Calculated properties

compound, symmetry, system, method, remark, surface energy [J/m2]
clinopyroxene NaInGe2O6, -, (11-1) surface plane, r²SCAN, -, 0.96
strontium ruthenium oxide Sr16Ru15O48, "P-1, #2", (01-2) surface plane, r²SCAN, -, 1.17
CuTeSe, P213, (302) surface, r2SCAN+rVV10, -, 0.43
platinum silver arsenide Pt9Ag17As, "R3m, #160", (01-12) surface plane, PBEsol, -, 1.39
thallium lanthanum telluride TlLaTe4, "P4/nbm, #125", (001) surface plane, r2SCAN+rVV10, -, 0.27
Ca16HfGe15O48, "P-1, #2", (211) surface plane, r²SCAN, -, 1.35
Gd5Si2BO13, Pm, (010) surface, r²SCAN, -, 1.14
ScZr2Ga2, P4/mbm, (221) surface, r²SCAN, -, 1.83
barium titanium oxide BaTi5O11, "P2_1/c, #14", (001) surface plane, r²SCAN, perhaps lowered by a distortion, 0.90
Zr2PSe2, "P6_3mc, #186", (0001) surface plane, r2SCAN+rVV10, -, 0.17
SnV6O12, R-3, (11-20) surface, r²SCAN, perhaps lowered by a distortion, 0.95
chalcopyrite CdSnAs2, I-42d, (312) surface, r2SCAN+rVV10, -, 0.79
strontium indium fluoride Sr2InF7, "P2_1/c, #14", (102) surface plane, r²SCAN, -, 0.50
thulium iridium silicide Tm3Ir2Si3, "Cmcm, #63", (041) surface plane, r²SCAN, -, 1.46
Zr2AlSi2, Immm, (031) surface, r²SCAN, -, 1.60
cesium gallium hydride CsGaH3, "C2/m, #12", (1-10) surface plane, r²SCAN, -, 0.12